DFT results

When a 2D sheet of MoSe2 (ε_biax = +1.5% in plane) is calculated with HSE06, the electron affinity is 4.08 eV.

We ran PBEsol on a 2D sheet of SnSSe (remark: doubtful) and found that its electron affinity is 5.09 eV.

When a 2D sheet of Sn2S3Se (ε_biax = +3% in plane) is calculated with LDA (remark: doubtful), the electron affinity is 5.59 eV.

We ran HSE06 on a 2D sheet of Ge4P2BrCl (uniaxial strain εyy = +6%, y in-plane and ⊥ shortest lattice vector) (remark: doubtful) and found that its electron affinity is 4.12 eV.

We ran PBE+D3 on a 2D sheet of BiSbTe3 (ε_biax = +1.5% in plane) and found that its electron affinity is 4.65 eV.

We ran HSE06 on a 2D sheet of GeSb2Se4 (remark: doubtful) and found that its electron affinity is 4.77 eV.

We ran PW91 on a 2D sheet of SnGeSSe (uniaxially strained by +2% along a shortest lattice vector) and found that its electron affinity is 3.70 eV.

We ran HSE06@PBE on a 2D sheet of PtSSe (keeping the SnSSe lattice) (remark: doubtful) and found that its electron affinity is 4.87 eV.

When a 2D sheet of InSe is calculated with r2SCAN, the electron affinity is 4.27 eV.

When a 2D sheet of PtZrSnSe6 is calculated with HSEsol, the electron affinity is 4.85 eV.

We ran HSE06@PBE on a 2D sheet of W2Se3S (ε_biax = +2.4% in plane) (remark: doubtful) and found that its electron affinity is 3.50 eV.

When a sheet of GaTe is calculated with PBE0@PBE, the electron affinity is 3.16 eV.

We ran PBEsol on a 2D sheet of Sn3Ge5S4Se4 (ε_biax = +2% in plane) (remark: doubtful) and found that its electron affinity is 4.00 eV.

We ran r2SCAN on a sheet of ScTeCl (-2% uniaxial strain along a shortest lattice vector) and found that its electron affinity is 4.93 eV.

We ran WC on a 2D sheet of In2Ga2Se3Te (ε_biax = +3% in plane) (remark: doubtful) and found that its electron affinity is 4.30 eV.

When a 2D sheet of SnO2 (εyy = +2%, other strain components zero, y in-plane and ⊥ shortest lattice vector) is calculated with rSCAN, the electron affinity is 5.54 eV.

When a 2D sheet of GeBiSbS4 is calculated with r2SCAN+rVV10 (remark: doubtful), the electron affinity is 4.92 eV.

We ran r2SCAN+rVV10+SOC on a 2D sheet of MoS2 and found that its electron affinity is 4.40 eV.

When a 2D sheet of ZrMo2O8 is calculated with HSE06@PBE, the electron affinity is 4.89 eV.

We ran PBE on a sheet of ZrSn2Se6 and found that its electron affinity is 5.71 eV.

When a sheet of BSb is calculated with PBEsol+D3(BJ), the electron affinity is 4.24 eV.

We ran r2SCAN on a 2D sheet of BiSbSeTe2 and found that its electron affinity is 4.44 eV.

When a 2D sheet of MoSeTe (uniaxially strained by -1.5% along a shortest lattice vector) is calculated with LAK (remark: doubtful), the electron affinity is 3.26 eV.

We ran PBEsol on a 2D sheet of BiSb5Se9 (uniaxial strain εyy = +1.6%, y in-plane and ⊥ shortest lattice vector) and found that its electron affinity is 5.05 eV.

When a 2D sheet of ZnAl2S4 is calculated with HSE06@PBE, the electron affinity is 3.17 eV.

We ran PW91 on a 2D sheet of PbTiCl3I3 (remark: doubtful) and found that its electron affinity is 4.80 eV.

We ran SCAN on a 2D sheet of WSe2 and found that its electron affinity is 3.62 eV.

When a 2D sheet of GaSe is calculated with PBE0@PBE, the electron affinity is 3.04 eV.

We ran HSE06@PBE on a 2D sheet of MoSSe (εyy = +1.5%, other strain components zero, y in-plane and ⊥ shortest lattice vector) (remark: doubtful) and found that its electron affinity is 3.96 eV.

When a 2D sheet of SnO is calculated with RPBE, the electron affinity is 2.30 eV.

We ran r2SCAN+rVV10 on a 2D sheet of GaTeCl and found that its electron affinity is 4.11 eV.

When a 2D sheet of GeSe is calculated with MS2, the electron affinity is 3.31 eV.